Calculated properties

Within PBEsol ΔSCF on r2SCAN+rVV10 geometries, a surface O atom (bonded to H and Si, and to Al of the adsorbate; 3.4 Å below the adsorbate-free surface's top heavy atom) beside intact adsorbed AlMeCl2 on α-cristobalite SiO<sub>2</sub>(101) with OSiMe3 and OH coverages of 2.4 and 2.4 nm⁻² (adsorbate coverage of 0.61 per nm²) (remark: its lab check passed, but had no case like this; one of several forms of this termination) is found to have a core-level O 1s binding energy (from the vacuum level of the adsorbate-free surface, calibrated to one measured line) of 539.31 eV and a core-level O 1s binding-energy shift (relative to the substrate's own line) of 2.09 eV.